high-barium disilicate, vacancy on the O sublattice, site 4e at 0 0.77 0.25 | HSE06 (remark: further charges may be stable) | charge-state transition level (2+/0) referenced to the VBM 3.75 eV | charge-state transition level (2+/0) under the CBM 2.83 eV
AgAlS0.75Te1.25 (I-42d, No. 122), random solid solution | HSE06 | calculated E_gap with SO coupling 1.87 eV
SnBeCu2Se4(110) slab (I-4, No. 82), outermost layer Se, subsurface CuSn and, on the other side, outermost layer Se, subsurface CuBe | r2SCAN | average surface energy 0.50 J m⁻² | mean tensile surface stress averaged over in-plane directions 0.6 N/m
yttrium carbodiimide (R-3c, No. 167), substitutional La impurity at the Y site | r2SCAN with HSE06 band edges | zero-phonon line (ZPL) for hole capture at q = -2 4.34 eV | relaxation energy for hole capture in charge state -2 1.37 eV | average phonon energy for hole capture in charge state -2 82 meV | classical NMP hole-capture barrier (initial charge state -2) 1.61 eV | PL band maximum ħω_max for radiative capture of a VBM hole in charge state -2 2.97 eV | emission FWHM at 300 K for hole capture in charge state -2 0.82 eV
half-Heusler titanium cobalt antimonide, vacancy on the Ti sublattice, in the growth that favours it most | r2SCAN with HSE06 band edges | energy of defect formation with the Fermi level at the gap centre 1.71 eV
CdCa9O10 (C2/m, No. 12), substitutional F impurity at the O site, site 8j at 0.25 0.1 0.25 | r2SCAN with HSE06 band edges | unpaired-spin count for q = +1 0.00 | unpaired-spin count for q = 0 1 | unpaired-spin count for q = -1 0.00
Nb2SiTe4 (P21/c), Si vacancy, in the growth that favours it most | r2SCAN+rVV10 with HSE06 band edges (remark: further charges may be stable) | energy of defect formation with the Fermi level at the gap centre 1.10 eV
In2HgCu2S5 (Cm, No. 8), In-on-Hg antisite defect, in the growth that favours it most | r2SCAN with HSE06 band edges | formation energy at the VBM for charge state +1 -0.27 eV | formation energy at the VBM for charge state 0 0.47 eV